{"formula": "wurtzite GaN", "sg": "P63mc", "case": "interstitial Ni, charge +2, spin 1, about C3v symmetry, nucleus: Ga with 4 N at 1.93 to 2.01 Å, 3.93 Å from the atom with the most spin, mean of 3 alike", "xc": "r2SCAN on HSE06 geometries", "⁶⁹Ga quadrupolar coupling constant CQ [MHz]": 16.4, "Voronoi atomic spin population ρ [electrons]": 0.006}
{"formula": "GaInO4Zn", "sg": "P2/m", "case": "Se incorporated on the O sublattice (Se_{O}), Ga and Zn ordered in rows, charge +1, spin 1/2, on the O site with 2 Ga and 2 Zn at a mean 2.03 Å, about Cs symmetry, nucleus: Ga with 3 O at 1.81 to 1.88 Å and 1 Se at 2.33 Å, 2.33 Å from the atom with the most spin, mean of 2 alike", "xc": "PBEsol on HSE06 geometries", "remark": "this charge is never the stable one; the sign means little, as η is near 1", "⁶⁹Ga quadrupolar coupling constant CQ [MHz]": 27.2}
{"formula": "beta-Ga2O3", "sg": "C2/m", "case": "vacancy of Ga, charge -2, spin 1/2, on the Ga site with 4 O at a mean 1.84 Å, about Cs symmetry, nucleus: Ga with 6 O at 1.91 to 2.11 Å, 1.98 Å from the atom with the most spin, mean of 2 alike", "xc": "PBEsol on HSE06 geometries", "remark": "the state is in doubt", "⁶⁹Ga quadrupolar coupling constant CQ [MHz]": 11.1, "Voronoi atomic spin population ρ [electrons]": -0.006}